Simulation summary

1. L12-ordered Au3Ag: r²SCAN Fermi velocity (RMS average) 13.56 10⁵ m/s, a-axis plasma frequency 8.53 eV, unscreened plasma frequency along b 8.53 eV, unscreened plasma frequency along c 8.53 eV
2. hexagonal IrSb (space group P63/mmc, no. 194): r²SCAN Fermi velocity (RMS average) 8.62 10⁵ m/s, a-axis plasma frequency 6.83 eV, unscreened plasma frequency along b 6.83 eV, unscreened plasma frequency along c 6.29 eV